r2SCAN ΔSCF on r2SCAN+rVV10 geometries run on clean (001) face of HfO2 in the monoclinic phase, surface Hf atom (bonded to 6 O, and to S of the adsorbate; 1.0 Å below the adsorbate-free surface's top heavy atom) beside reacted EtSH (split into C2H5S (on Hf) and H (on O)), 0.95 nm⁻² coverage (remark: its lab check passed, but had no case like this; the surface is metastable, as it has a lower form; other products may be lower; less sure for a transition metal in a compound) finished: Hf 4f7/2 BE shift from the substrate signal = 0.14 eV, Hf 4f7/2 BE shift from the substrate line (initial-state part only) = 0.13 eV, relaxation contribution to the Hf 4f7/2 chemical shift with respect to the substrate peak = 0.01 eV
HSE06 ΔSCF on r2SCAN+rVV10 geometries run on α-cristobalite SiO2(101) with 4.9 single silanols per nm², Hf atom (in Cl3GeH2HfO3; bonded to O and 3 Cl, and to O of the surface) of the adsorbed product of the step Ge-O-H* + HfCl4 → Ge-O-HfCl3* + HCl (earlier: GeCl4 binds at O-H and loses Cl as HCl, then H2O replaces the grafted group's Cl with OH, releasing HCl (three times)), coverage 0.61 per nm² (remark: not checked against measurements; the product may have lower forms; less sure for a transition metal in a compound) finished: Hf 4f7/2 binding energy shift relative to Hf bonded to 4 Cl in gas-phase HfCl4 = -1.14 eV